{"formula": "the C54 TiSi2(001) / about 10 Å of melt-quenched TaN / C54 TiSi2(001) junction", "case": "mean of 3 small samples, listed from the bottom up, close-packed rows parallel, with a the shortest axis and c the longest", "xc": "DFT (r2SCAN)", "remark": "this method missed its lab check; a learned potential made the glass; it has moments that may be an artifact", "minimum rigid work of separation over all cuts [J m-2]": 3.67}
{"formula": "cubic TaN", "sg": "Fm-3m, No. 225", "case": "mode I cleavage on (100), both surfaces Ta–N terminated, initial interplanar distance 2.20 Å at the cleavage plane", "xc": "DFT (r2SCAN)", "remark": "not checked against measurements; in r2SCAN the structure is unstable, or nearly so, even before it's strained; r2SCAN probably overstates the clean faces' magnetism", "rigid W_sep (both faces together, unrelaxed) [J m-2]": 3.74, "σ_max of the rigid traction–separation curve [GPa]": 36.8, "crack opening at the maximum of the traction–separation curve [angstrom]": 0.3, "ideal work of separation per severed bond (no relaxation) [eV]": 1.13}
{"formula": "Mo/Ti2ON/Mo via interface, bcc (110) on both sides, with ≈10 Å of melt-quenched Ti2ON", "case": "lowest-energy of 3 small samples, layers listed bottom to top, close-packed rows parallel", "xc": "DFT-PBEsol", "remark": "the same calculation in r2SCAN missed its lab check; a learned potential made the glass", "minimum rigid work of separation over all cuts [J m-2]": 4.58, "relaxed W_sep at the weakest rigid cut [J m-2]": 3.95, "unrelaxed separation work between the underlying Mo and the Ti2ON [J m-2]": 4.80, "rigid work of separation between the Ti2ON and the upper Mo [J m-2]": 4.58}
{"formula": "C11b MoSi2(110) / about 5 Å of melt-quenched TiN / C11b MoSi2(110) junction", "case": "lowest-energy of 3 small samples, layers listed bottom to top, close-packed rows parallel", "xc": "DFT-PBEsol", "remark": "the same calculation in r2SCAN missed its lab check; a learned potential made the glass; the film has reacted with the leads", "minimum rigid work of separation over all cuts [J m-2]": 3.29, "relaxed W_sep at the weakest rigid cut [J m-2]": 2.41, "rigid work of separation (between the lower MoSi2 and the TiN) [J/m²]": 3.63, "rigid work of separation (between the TiN and the upper MoSi2) [J/m²]": 3.57}
{"formula": "Mo/Ta2N/Mo via interface, bcc (110) on both sides, with ≈10 Å of melt-quenched Ta2N", "case": "lowest-energy of 3 small samples, layers listed bottom to top, close-packed rows parallel", "xc": "RPBE", "remark": "the same calculation in r2SCAN missed its lab check; a learned potential made the glass; the film has reacted with the leads", "minimum rigid work of separation over all cuts [J m-2]": 4.32, "relaxed W_sep at the weakest rigid cut [J m-2]": 3.21, "unrelaxed separation work between the underlying Mo and the Ta2N [J m-2]": 4.80, "rigid work of separation between the Ta2N and the upper Mo [J m-2]": 5.23}
{"formula": "Mo/TiN/Mo via interface, bcc (110) on both sides, with ≈10 Å of melt-quenched TiN", "case": "lowest-energy of 3 small samples, layers listed bottom to top, close-packed rows parallel", "xc": "RPBE", "remark": "the same calculation in r2SCAN missed its lab check; a learned potential made the glass; the film has reacted with the leads", "minimum rigid work of separation over all cuts [J m-2]": 4.00, "relaxed W_sep at the weakest rigid cut [J m-2]": 2.56, "unrelaxed separation work between the underlying Mo and the TiN [J m-2]": 5.78, "rigid work of separation between the TiN and the upper Mo [J m-2]": 4.21}
{"formula": "W/Ta3SiN2/W via interface, bcc (110) on both sides, with ≈10 Å of melt-quenched Ta3SiN2", "case": "mean over 3 small models, layers listed bottom up, close-packed rows aligned", "xc": "DFT (r2SCAN)", "remark": "this method missed its lab check; a learned potential made the glass", "minimum rigid work of separation over all cuts [J m-2]": 4.66, "relaxed W_sep at the weakest rigid cut [J m-2]": 3.32}
{"formula": "hexagonal Zn", "sg": "P6_3/mmc, No. 194", "case": "mode I cleavage on (10-10), interlayer spacing 1.51 Å at the cleavage plane", "xc": "DFT (r2SCAN)", "remark": "not checked against measurements", "rigid W_sep (both faces together, unrelaxed) [J m-2]": 2.03, "σ_max of the rigid traction–separation curve [GPa]": 15.8, "crack opening at the maximum of the traction–separation curve [angstrom]": 0.53, "ideal work of separation per severed bond (no relaxation) [eV]": 0.27}
{"formula": "hcp Ru(0001) / about 10 Å of melt-quenched Ta2N / hcp Ru(0001) junction", "case": "mean over 3 small models, layers listed bottom up, close-packed rows aligned", "xc": "DFT (r2SCAN)", "remark": "this method missed its lab check; a learned potential made the glass; the film is partly ordered; it has moments that may be an artifact", "minimum rigid work of separation over all cuts [J m-2]": 4.94, "relaxed W_sep at the weakest rigid cut [J m-2]": 3.39}
{"formula": "fcc-Rh(111)/melt-quenched-TaN/fcc-Rh(111) stack with a barrier of about 10 Å", "case": "mean of 3 small samples, listed from the bottom up, close-packed rows parallel, the two leads twinned", "xc": "DFT (r2SCAN)", "remark": "this method missed its lab check; a learned potential made the glass; the film is partly ordered; it has moments that may be an artifact", "minimum rigid work of separation over all cuts [J m-2]": 3.50, "relaxed W_sep at the weakest rigid cut [J m-2]": 3.04}
{"formula": "B20 CoSi(001) / about 10 Å of melt-quenched TiN / B20 CoSi(001) junction", "case": "lowest-energy of 3 small samples, layers listed bottom to top, close-packed rows parallel", "xc": "DFT-PBEsol", "remark": "the same calculation in r2SCAN missed its lab check; a learned potential made the glass; the film is partly ordered", "minimum rigid work of separation over all cuts [J m-2]": 3.74, "relaxed W_sep at the weakest rigid cut [J m-2]": 2.61, "rigid work of separation (between the lower CoSi and the TiN) [J/m²]": 3.84, "rigid work of separation (between the TiN and the upper CoSi) [J/m²]": 3.74}
{"formula": "the bcc Mo(110) / about 7 Å of melt-quenched MoO2 / bcc Mo(110) junction", "case": "the lowest in energy of 3 small samples, listed from the bottom up, close-packed rows parallel", "xc": "RPBE", "remark": "the same calculation in r2SCAN missed its lab check; a learned potential made the glass; the film has reacted with the leads", "minimum rigid work of separation over all cuts [J m-2]": 1.44, "relaxed W_sep at the weakest rigid cut [J m-2]": 0.63, "unrelaxed separation work between the underlying Mo and the MoO2 [J m-2]": 4.69, "rigid work of separation between the MoO2 and the upper Mo [J m-2]": 5.23}